{"formula": "ordered Mg0.75Cd0.25O(1 0 0) surface", "sg": "I4/mmm", "xc": "DFT (r2SCAN)", "surface energy [J/m2]": 0.81}
{"formula": "Mg4Zn7O11(1 1 5) surface", "sg": "Cc", "xc": "DFT (r2SCAN)", "surface energy [J/m2]": 1.25}
{"formula": "Ba24RhN7F24(1 0 0) surface", "sg": "Cm", "xc": "DFT (r2SCAN)", "surface energy [J/m2]": 0.27}
{"formula": "melilite-type Ba2MgGe2O7(0 0 1) surface", "xc": "r2SCAN+rVV10", "surface energy [J/m2]": 1.04}
{"formula": "CsLa2SbS2(0001) surface", "sg": "P-3m1", "xc": "r2SCAN+rVV10", "surface energy [J/m2]": 0.48}
{"formula": "GaGeVO5(1 0 0) surface", "sg": "Pnma", "xc": "DFT (r2SCAN)", "surface energy [J/m2]": 0.75}
{"formula": "Nb5Hg2Te2(0 0 1) surface", "sg": "I4/mmm", "case": "different surface termination", "xc": "r2SCAN+rVV10", "surface energy [J/m2]": 0.38}
{"formula": "CaSm2Gd5N8", "sg": "I4/mmm", "case": "(110) surface", "xc": "DFT (r2SCAN)", "surface energy [J/m2]": 0.97}
{"formula": "Na7Bi2Nb5O21(02-21) surface", "sg": "R3", "xc": "DFT (r2SCAN)", "surface energy [J/m2]": 1.09}
{"formula": "SiTeS(1 0 0) surface", "sg": "P21/c", "xc": "r2SCAN+rVV10", "surface energy [J/m2]": 0.13}
{"formula": "CuTiO3(3 1 0) surface", "sg": "Imm2", "xc": "r2SCAN+U", "surface energy [J/m2]": 1.19}
{"formula": "ordered AlSb0.5As0.5(1 0 0) surface", "sg": "Pmn21", "xc": "r2SCAN+rVV10", "surface energy [J/m2]": 0.81}
{"formula": "Nb3Bi", "sg": "P4/nmm", "case": "(001) surface", "xc": "DFT (r2SCAN)", "surface energy [J/m2]": 0.11}
{"formula": "Cs2Cu3Au3S4", "sg": "P-3m1", "case": "(01-13) surface", "xc": "r2SCAN+rVV10", "remark": "may be polar", "surface energy [J/m2]": 0.53}
{"formula": "LiScHf4Zr15O39(0 1 0) surface", "sg": "P1", "xc": "DFT (r2SCAN)", "remark": "may be polar", "surface energy [J/m2]": 1.29}
{"formula": "TlO(OH)", "sg": "Cmc21", "case": "(0 6 1)-oriented surface", "xc": "r2SCAN+rVV10", "surface energy [J/m2]": 0.66}
{"formula": "MgAs2O6(1 1 -2) surface", "sg": "C2/c", "xc": "DFT (r2SCAN)", "remark": "may be polar", "surface energy [J/m2]": 0.83}
{"formula": "LiAl5Sb4Te2(1 0 -2) surface", "sg": "C2", "xc": "r2SCAN+rVV10", "surface energy [J/m2]": 0.71}
{"formula": "LaRu2Ge2(0 0 1) surface", "sg": "I4/mmm", "case": "different surface termination", "xc": "DFT (r2SCAN)", "surface energy [J/m2]": 1.28}
{"formula": "Nb5Ge3B(1 0 2) surface", "sg": "I4/mcm", "xc": "DFT (r2SCAN)", "remark": "perhaps lowered by a distortion", "surface energy [J/m2]": 1.59}
{"formula": "K3Cu3As2S6", "sg": "R32", "case": "(01-12) surface", "xc": "DFT (r2SCAN)", "surface energy [J/m2]": 0.10}
{"formula": "Ag3Br4(11-20) surface", "sg": "R-3m", "xc": "r2SCAN+rVV10", "surface energy [J/m2]": 0.31}
{"formula": "PtZn3(1 0 0) surface", "sg": "Cm", "xc": "DFT (r2SCAN)", "surface energy [J/m2]": 1.28}
{"formula": "PrNb3O9(1 0 0) surface", "sg": "Pna21", "xc": "DFT (r2SCAN)", "surface energy [J/m2]": 1.15}
{"formula": "CrCoB(1 1 1) surface", "sg": "Pnma", "xc": "DFT (r2SCAN)", "surface energy [J/m2]": 3.06}
{"formula": "KPb12MoS14(3-1-24) surface", "sg": "R-3", "xc": "r2SCAN+rVV10", "surface energy [J/m2]": 0.41}
{"formula": "Ti2Ge2F15(0001) surface", "sg": "P3", "xc": "r2SCAN+U+rVV10", "remark": "perhaps lowered by a distortion", "surface energy [J/m2]": 0.18}
{"formula": "TlCd2O2(BO3)", "sg": "P2/m", "case": "(111) surface", "xc": "DFT (r2SCAN)", "remark": "may be polar", "surface energy [J/m2]": 0.72}
{"formula": "Th3Ni3Sb4(1 0 0) surface", "sg": "I-43d", "case": "NM calculation", "xc": "DFT (r2SCAN)", "remark": "may be polar", "surface energy [J/m2]": 1.44}
{"formula": "Hf3ZrO(2 0 1) surface", "sg": "Cm", "xc": "DFT (r2SCAN)", "surface energy [J/m2]": 2.04}
{"formula": "La6NiW2O13Cl5(1 0 -1) surface", "sg": "P-1", "xc": "r2SCAN+rVV10", "surface energy [J/m2]": 0.93}
{"formula": "Li3Y7Ge2S8(1 1 4) surface", "sg": "P1", "xc": "DFT (r2SCAN)", "surface energy [J/m2]": 0.63}